Relaxed structures from a DFT study of Mn on Ga's site at the Ga core of the Lomer edge dislocation in GaAs (F-43m)

They can include metastable forms and reference structures, such as a clean host or a free molecule. Learned potentials proposed many of the starting structures, and made any amorphous part.

The defect in the dipole's cell (As280Ga279Mn, charge -2, net moment 4 μB), relaxed in r2SCAN:
560
Lattice="19.9079 -20.1493 -2.0116 19.9108 20.1493 1.9971 0 0 16.0337" pbc="T T T"
Ga 19.959 -17.998 -0.009
As 22.055 -16.566 -0.011
As 18.084 -16.502 -0.008
Ga 24.432 -12.284 -0.013
Ga 20.445 -12.244 -0.008
Ga 16.545 -12.143 -0.007
Ga 12.631 -11.981 -0.006
As 26.499 -10.872 -0.004
As 18.531 -10.753 -0.007
As 22.455 -10.807 -0.009
As 10.615 -10.674 -0.005
As 14.638 -10.679 -0.006
Ga 8.632 -6.673 -0.004
Ga 12.6 -6.673 -0.006
Ga 16.498 -6.561 -0.006
Ga 20.37 -6.471 -0.008
Ga 24.381 -6.462 -0.01
Ga 28.477 -6.389 -0.012
Ga 32.575 -6.389 -0.013
As 10.615 -5.363 -0.005
As 6.728 -5.221 -0.004
As 14.504 -5.222 -0.006
As 18.356 -5.034 -0.008
As 22.318 -5.021 -0.009
As 26.362 -4.975 -0.009
As 34.689 -4.975 -0.014
As 30.526 -4.869 -0.012
Ga 9.399 -1.233 -0.005
Ga 11.834 -1.234 -0.005
Ga 5.571 -0.81 -0.002
Ga 15.661 -0.81 -0.007
Ga 1.552 -0.732 -0.001
Ga 19.681 -0.733 -0.008
Ga 23.726 -0.694 -0.008
Ga 37.327 -0.693 -0.015
Ga 27.803 -0.626 -0.011
Ga 33.249 -0.624 -0.013
As 19.558 -19.4 1.995
Ga 18.302 -15.088 1.996
Ga 22.265 -15.14 1.992
As 20.337 -13.667 1.995
As 24.353 -13.741 1.991
As 16.477 -13.521 1.997
Ga 18.532 -9.358 1.997
Ga 22.459 -9.362 1.995
Ga 26.495 -9.392 1.996
Ga 10.616 -9.331 1.999
Ga 14.628 -9.333 1.998
As 8.606 -8.017 2
As 12.625 -8.017 1.998
As 16.578 -7.932 1.998
As 20.471 -7.897 1.996
As 24.463 -7.92 1.998
As 28.51 -7.885 1.993
Ga 10.616 -4.03 2
Ga 6.846 -3.858 2.001
Ga 14.387 -3.859 2
Ga 18.158 -3.618 1.996
Ga 22.129 -3.589 1.995
Ga 26.226 -3.518 1.995
Ga 34.826 -3.517 1.99
Ga 30.526 -3.37 1.992
As 8.795 -2.512 2
As 12.438 -2.514 2
As 5.123 -2.209 2
As 16.109 -2.209 1.996
As 20.045 -2.141 1.995
As 24.058 -2.115 1.996
As 36.993 -2.114 1.989
As 28.221 -2.018 1.993
As 32.831 -2.017 1.992
Ga 8.236 1.901 2.019
Ga 12.999 1.901 2.016
Ga 4.081 2.109 2.001
Ga 17.153 2.109 1.994
Ga 21.183 2.151 1.996
Ga 25.113 2.211 1.995
Ga 35.939 2.211 1.99
Ga 28.788 2.676 1.994
Ga 32.258 2.673 1.99
As 10.616 3.046 2.013
As 6.27 3.463 1.992
As 14.964 3.463 1.989
As 19.087 3.583 1.997
As 23.057 3.648 1.995
As 26.765 3.932 1.994
As 34.282 3.928 1.99
As 30.524 4.272 1.992
Ga 8.576 7.721 1.979
Ga 12.659 7.721 1.978
Ga 16.711 7.865 1.996
Ga 20.698 7.907 1.996
Ga 24.595 8.009 1.995
Ga 28.511 8.169 1.993
As 10.617 9.232 1.996
As 14.644 9.278 2.007
As 18.687 9.343 1.997
As 22.61 9.398 1.995
As 26.504 9.471 1.994
Ga 24.645 13.59 1.994
Ga 16.762 13.688 1.998
Ga 20.773 13.679 1.997
As 18.825 15.129 1.997
As 22.787 15.116 1.996
Ga 19.955 -17.999 3.999
As 22.05 -16.564 3.998
As 18.083 -16.501 4.001
Ga 24.438 -12.288 3.995
Ga 20.449 -12.245 3.999
Ga 16.547 -12.143 4.001
Ga 12.631 -11.981 4.003
As 26.514 -10.891 3.994
As 18.534 -10.754 4
As 22.46 -10.81 3.999
As 10.615 -10.675 4.003
As 14.639 -10.68 4.002
Ga 8.632 -6.675 4.005
Ga 12.6 -6.674 4.003
Ga 16.5 -6.562 4.002
Ga 20.37 -6.472 4
Ga 24.382 -6.462 4.001
Ga 28.478 -6.39 3.997
Ga 32.574 -6.39 3.996
As 10.615 -5.365 4.004
As 6.728 -5.223 4.004
As 14.505 -5.224 4.003
As 18.356 -5.035 4
As 22.319 -5.021 4
As 26.363 -4.976 3.999
As 34.688 -4.975 3.995
As 30.526 -4.868 3.997
Ga 9.399 -1.236 4.006
Ga 11.835 -1.236 4.007
Ga 5.555 -0.822 4.011
Ga 15.678 -0.822 4.006
Ga 1.548 -0.733 4.006
Ga 19.686 -0.734 3.999
Ga 23.728 -0.694 4
Ga 37.325 -0.694 3.993
Ga 27.803 -0.626 3.997
Ga 33.248 -0.624 3.996
As 7.739 0.519 4.01
As 13.493 0.519 4.006
As 3.683 0.7 4.004
As 17.55 0.7 3.997
As 21.584 0.749 4
As 25.615 0.83 3.999
As 35.439 0.83 3.994
As 29.277 1.339 3.998
As 31.767 1.335 3.995
Ga 10.617 4.586 3.982
Ga 6.416 4.906 3.995
Ga 14.818 4.906 3.991
Ga 18.877 5.009 3.999
Ga 22.839 5.061 3.999
Ga 26.677 5.304 3.998
Ga 34.373 5.301 3.994
Ga 30.526 5.572 3.996
As 8.591 6.206 3.99
As 12.644 6.206 3.989
As 16.789 6.407 4
As 20.805 6.483 3.999
As 24.662 6.632 3.999
As 28.516 6.835 3.997
As 32.536 6.834 3.996
Ga 10.618 10.735 3.995
Ga 14.648 10.758 4.006
Ga 18.684 10.788 4.001
Ga 22.61 10.793 4
Ga 26.514 10.817 3.998
As 16.68 12.23 4.005
As 24.564 12.219 3.998
As 12.634 12.265 4.004
As 20.67 12.253 4.001
Ga 22.986 16.531 3.999
Ga 19.015 16.561 4.002
As 21.098 18.009 4
As 19.558 -19.4 6.004
Ga 18.302 -15.088 6.005
Ga 22.264 -15.141 6.003
As 20.337 -13.666 6.004
As 24.351 -13.74 6.002
As 16.477 -13.52 6.005
Ga 18.534 -9.36 6.005
Ga 22.462 -9.364 6.003
Ga 26.505 -9.405 6.001
Ga 10.616 -9.332 6.008
Ga 14.629 -9.334 6.006
As 8.605 -8.019 6.008
As 12.626 -8.019 6.006
As 16.58 -7.933 6.006
As 20.474 -7.899 6.003
As 24.47 -7.928 6.002
As 28.51 -7.887 6.001
Ga 10.616 -4.034 6.009
Ga 6.845 -3.862 6.009
Ga 14.389 -3.862 6.008
Ga 18.162 -3.623 6.006
Ga 22.129 -3.588 6.003
Ga 26.227 -3.518 6.003
Ga 34.825 -3.517 5.999
Ga 30.526 -3.37 6.001
As 8.794 -2.517 6.008
As 12.438 -2.518 6.009
As 5.118 -2.216 6.012
As 16.114 -2.216 6.008
As 20.047 -2.141 6.003
As 24.06 -2.115 6.004
As 36.992 -2.114 5.997
As 28.222 -2.017 6.001
As 32.83 -2.017 6
Ga 8.189 1.904 6.008
Ga 13.045 1.904 6.005
Ga 4.063 2.101 6.01
Ga 17.171 2.101 6.003
Ga 21.187 2.15 6.005
Ga 25.114 2.212 6.003
Ga 35.938 2.212 5.998
Ga 28.788 2.677 6.003
Ga 32.258 2.673 5.999
As 10.617 3.103 6.016
As 6.247 3.467 6.006
As 14.987 3.467 6.003
As 19.093 3.585 6.005
As 23.058 3.649 6.004
As 26.766 3.932 6.003
As 34.282 3.928 5.999
As 30.524 4.272 6.001
Ga 8.604 7.703 5.997
Ga 12.631 7.703 5.997
Ga 16.705 7.861 6.004
Ga 20.694 7.906 6.003
Ga 24.593 8.009 6.003
Ga 28.51 8.169 6.001
As 10.617 9.234 6.004
As 14.629 9.258 6.005
As 18.681 9.34 6.005
As 22.607 9.397 6.003
As 26.502 9.47 6.002
Ga 24.644 13.588 6.003
Ga 16.762 13.688 6.009
Ga 20.772 13.678 6.005
As 18.824 15.129 6.007
As 22.786 15.115 6.003
Ga 19.955 -17.999 8.008
As 22.05 -16.564 8.008
As 18.083 -16.501 8.009
Ga 24.438 -12.288 8.009
Ga 20.449 -12.245 8.009
Ga 16.547 -12.143 8.01
Ga 12.631 -11.981 8.011
As 26.514 -10.891 8.008
As 18.534 -10.754 8.009
As 22.46 -10.809 8.008
As 10.615 -10.675 8.012
As 14.639 -10.68 8.01
Ga 8.631 -6.677 8.013
Ga 12.6 -6.677 8.011
Ga 16.5 -6.563 8.01
Ga 20.373 -6.474 8.007
Ga 24.382 -6.463 8.004
Ga 28.478 -6.39 8.006
Ga 32.574 -6.39 8.005
As 10.615 -5.368 8.012
As 6.727 -5.225 8.013
As 14.505 -5.226 8.011
As 18.359 -5.038 8.009
As 22.32 -5.022 8.006
As 26.363 -4.976 8.006
As 34.688 -4.976 8.002
As 30.526 -4.868 8.004
Ga 9.399 -1.24 8.012
Ga 11.834 -1.24 8.012
Ga 5.555 -0.822 8.014
Ga 15.678 -0.821 8.01
Ga 1.546 -0.736 8.016
Ga 19.688 -0.736 8.009
Ga 23.729 -0.694 8.008
Ga 37.325 -0.694 8.001
Ga 27.804 -0.626 8.006
Ga 33.248 -0.624 8.004
As 7.749 0.526 8.014
As 13.483 0.526 8.011
As 3.681 0.699 8.016
As 17.552 0.699 8.009
As 21.584 0.749 8.009
As 25.615 0.83 8.007
As 35.439 0.83 8.003
As 29.277 1.339 8.007
As 31.767 1.336 8.003
Ga 10.617 4.623 8.012
Ga 6.41 4.906 8.014
Ga 14.824 4.905 8.011
Ga 18.878 5.008 8.01
Ga 22.839 5.062 8.008
Ga 26.676 5.305 8.007
Ga 34.373 5.301 8.003
Ga 30.526 5.572 8.005
As 8.585 6.21 8.013
As 12.649 6.21 8.012
As 16.791 6.409 8.011
As 20.805 6.484 8.008
As 24.662 6.632 8.007
As 28.516 6.835 8.006
As 32.536 6.834 8.004
Ga 10.618 10.735 8.012
Ga 14.639 10.744 8.012
Ga 18.68 10.786 8.009
Ga 22.608 10.792 8.008
Ga 26.513 10.816 8.006
As 16.672 12.222 8.01
As 24.562 12.217 8.006
As 12.633 12.262 8.012
As 20.667 12.251 8.008
Ga 22.981 16.526 8.009
Ga 19.015 16.562 8.01
As 21.097 18.008 8.008
As 19.558 -19.4 10.012
Ga 18.302 -15.088 10.014
Ga 22.265 -15.14 10.014
As 20.337 -13.666 10.013
As 24.353 -13.741 10.013
As 16.477 -13.52 10.014
Ga 18.533 -9.359 10.013
Ga 22.459 -9.362 10.012
Ga 26.495 -9.392 10.007
Ga 10.616 -9.332 10.016
Ga 14.628 -9.334 10.015
As 8.606 -8.018 10.018
As 12.625 -8.018 10.016
As 16.579 -7.933 10.015
As 20.472 -7.897 10.013
As 24.463 -7.92 10.007
As 28.51 -7.885 10.009
Ga 10.616 -4.034 10.015
Ga 6.845 -3.862 10.017
Ga 14.389 -3.862 10.015
Ga 18.163 -3.623 10.012
Ga 22.13 -3.59 10.011
Ga 26.226 -3.518 10.011
Ga 34.826 -3.517 10.007
Ga 30.526 -3.371 10.009
As 8.794 -2.517 10.015
As 12.439 -2.518 10.016
As 5.118 -2.216 10.017
As 16.115 -2.216 10.012
As 20.048 -2.142 10.013
As 24.06 -2.115 10.012
As 36.992 -2.114 10.005
As 28.221 -2.018 10.01
As 32.83 -2.017 10.008
Ga 8.189 1.904 10.019
Ga 13.045 1.904 10.016
Ga 4.063 2.101 10.022
Ga 17.171 2.101 10.015
Ga 21.187 2.15 10.013
Ga 25.114 2.212 10.012
Ga 35.938 2.212 10.007
Ga 28.788 2.677 10.011
Ga 32.258 2.673 10.007
As 10.617 3.103 10.008
As 6.247 3.467 10.021
As 14.987 3.467 10.018
As 19.093 3.585 10.015
As 23.058 3.649 10.012
As 26.766 3.932 10.011
As 34.282 3.928 10.007
As 30.524 4.273 10.009
Ga 8.604 7.703 10.028
Ga 12.631 7.703 10.027
Ga 16.705 7.861 10.018
Ga 20.694 7.906 10.013
Ga 24.593 8.009 10.012
Ga 28.51 8.169 10.01
As 10.617 9.234 10.02
As 14.629 9.259 10.018
As 18.681 9.34 10.014
As 22.607 9.397 10.012
As 26.502 9.47 10.011
Ga 24.643 13.587 10.011
Ga 16.762 13.687 10.012
Ga 20.77 13.676 10.013
As 18.824 15.128 10.012
As 22.784 15.112 10.012
Ga 19.959 -17.998 12.016
As 22.055 -16.566 12.016
As 18.084 -16.502 12.017
Ga 24.432 -12.284 12.017
Ga 20.445 -12.244 12.017
Ga 16.546 -12.143 12.018
Ga 12.631 -11.981 12.02
As 26.499 -10.872 12.006
As 18.531 -10.753 12.018
As 22.455 -10.807 12.016
As 10.615 -10.674 12.021
As 14.638 -10.68 12.019
Ga 8.632 -6.675 12.021
Ga 12.6 -6.674 12.019
Ga 16.499 -6.562 12.019
Ga 20.37 -6.472 12.017
Ga 24.382 -6.463 12.014
Ga 28.477 -6.39 12.014
Ga 32.575 -6.39 12.013
As 10.616 -5.365 12.021
As 6.728 -5.223 12.022
As 14.505 -5.224 12.02
As 18.356 -5.034 12.018
As 22.319 -5.022 12.016
As 26.362 -4.976 12.015
As 34.689 -4.975 12.011
As 30.526 -4.869 12.013
Ga 9.399 -1.236 12.018
Ga 11.835 -1.237 12.018
Ga 5.555 -0.822 12.018
Ga 15.678 -0.822 12.013
Ga 1.548 -0.734 12.025
Ga 19.686 -0.734 12.018
Ga 23.728 -0.695 12.017
Ga 37.325 -0.694 12.01
Ga 27.803 -0.626 12.014
Ga 33.248 -0.624 12.012
As 7.739 0.519 12.018
As 13.493 0.519 12.014
As 3.683 0.7 12.027
As 17.55 0.7 12.02
As 21.584 0.749 12.018
As 25.615 0.83 12.016
As 35.439 0.83 12.011
As 29.277 1.338 12.015
As 31.767 1.335 12.011
Ga 10.617 4.586 12.042
Ga 6.416 4.907 12.033
Ga 14.819 4.906 12.03
Ga 18.877 5.009 12.021
Ga 22.84 5.062 12.017
Ga 26.677 5.304 12.016
Ga 34.373 5.301 12.012
Ga 30.526 5.572 12.013
As 8.591 6.206 12.036
As 12.644 6.206 12.034
As 16.79 6.408 12.022
As 20.805 6.484 12.017
As 24.662 6.632 12.016
As 28.516 6.835 12.014
As 32.536 6.834 12.013
Ga 10.618 10.735 12.029
Ga 14.648 10.758 12.017
Ga 18.684 10.788 12.018
Ga 22.61 10.792 12.016
Ga 26.514 10.816 12.015
As 16.68 12.23 12.015
As 24.564 12.218 12.015
As 12.633 12.264 12.02
As 20.67 12.253 12.017
Ga 22.981 16.526 12.015
Ga 19.014 16.56 12.018
As 21.096 18.007 12.018
As 19.561 -19.4 14.021
Ga 18.297 -15.088 14.022
Ga 22.254 -15.138 14.02
As 20.327 -13.666 14.021
As 24.331 -13.74 14.019
As 16.473 -13.52 14.022
Ga 18.532 -9.358 14.022
Ga 22.459 -9.362 14.02
Ga 26.497 -9.395 14.018
Ga 10.616 -9.331 14.025
Ga 14.628 -9.333 14.023
As 8.606 -8.017 14.026
As 12.625 -8.017 14.024
As 16.578 -7.932 14.023
As 20.471 -7.897 14.021
As 24.464 -7.922 14.019
As 28.509 -7.884 14.018
Ga 10.616 -4.03 14.024
Ga 6.846 -3.858 14.025
Ga 14.387 -3.859 14.023
Ga 18.158 -3.618 14.022
Ga 22.128 -3.589 14.02
Ga 26.226 -3.518 14.02
Ga 34.827 -3.517 14.015
Ga 30.526 -3.371 14.018
As 8.795 -2.512 14.024
As 12.438 -2.513 14.024
As 5.123 -2.209 14.029
As 16.109 -2.209 14.024
As 20.045 -2.141 14.022
As 24.058 -2.115 14.021
As 36.993 -2.114 14.014
As 28.221 -2.018 14.018
As 32.83 -2.017 14.017
Ga 8.236 1.901 14.008
Ga 12.998 1.901 14.005
Ga 4.081 2.109 14.03
Ga 17.154 2.109 14.023
Ga 21.183 2.15 14.021
Ga 25.113 2.211 14.02
Ga 35.939 2.211 14.015
Ga 28.788 2.676 14.019
Ga 32.258 2.672 14.016
As 10.617 3.046 14.012
As 6.27 3.463 14.035
As 14.964 3.463 14.032
As 19.088 3.583 14.024
As 23.057 3.648 14.021
As 26.765 3.932 14.019
As 34.282 3.927 14.016
As 30.524 4.272 14.018
Ga 8.576 7.721 14.046
Ga 12.659 7.721 14.045
Ga 16.711 7.865 14.025
Ga 20.698 7.906 14.021
Ga 24.595 8.009 14.02
Ga 28.511 8.169 14.019
As 10.617 9.232 14.028
As 14.644 9.277 14.016
As 18.687 9.343 14.022
As 22.61 9.398 14.02
As 26.504 9.47 14.019
Ga 24.644 13.589 14.019
Ga 16.762 13.687 14.023
Ga 20.773 13.678 14.022
As 18.824 15.129 14.022
As 22.787 15.115 14.022
As 7.76 0.539 16.031
As 13.473 0.539 16.027
As 3.689 0.701 16.032
As 17.544 0.702 16.025
As 21.581 0.749 16.026
As 25.613 0.83 16.024
As 35.44 0.83 16.019
As 29.277 1.338 16.024
As 31.767 1.335 16.02
Mn 10.617 4.645 16.029
Ga 6.411 4.94 16.031
Ga 14.824 4.94 16.027
Ga 18.889 5.011 16.027
Ga 22.845 5.062 16.025
Ga 26.679 5.304 16.024
Ga 34.371 5.301 16.02
Ga 30.526 5.572 16.022
As 8.551 6.242 16.03
As 12.683 6.242 16.028
As 16.811 6.409 16.028
As 20.814 6.484 16.025
As 24.666 6.632 16.024
As 28.517 6.835 16.023
As 32.534 6.834 16.021
Ga 10.618 10.736 16.029
Ga 14.646 10.754 16.029
Ga 18.684 10.788 16.026
Ga 22.611 10.793 16.025
Ga 26.515 10.817 16.024
As 16.679 12.228 16.027
As 24.564 12.219 16.024
As 12.634 12.265 16.029
As 20.671 12.254 16.026
Ga 22.986 16.531 16.026
Ga 19.016 16.561 16.027
As 21.098 18.009 16.026
